HfCaO₃ [R3c, rhombohedral] by r2SCAN -> total magnetic moment per atom 0.00 μ_B/atom
Be₂MoNb₄Si [I4/mcm, tetragonal], spin-orbit: if heavy by r2SCAN -> phonon-limited resistivity at 300 K along the most conductive direction (r2SCAN, with any spin-orbit correction) 65.09 μΩ-cm, resistivity along the most resistive direction divided by that along the least resistive (r²SCAN, any spin-orbit correction included) 1.07, ρ_ph(77 K) from Ziman's formula (r2SCAN, with any SOC correction) 8.62 μΩ-cm, (1/ρ)(dρ/dT) of the phonon-limited resistivity at 300 K in r2SCAN with any SOC correction 0.384 % per K, electron transport relaxation time τ_tr at 300 K (Drude model, r2SCAN, incl. any SOC correction) 10.1 fs, unscreened free-carrier plasma energy (r2SCAN meta-GGA, any SOC correction included) 2.67 eV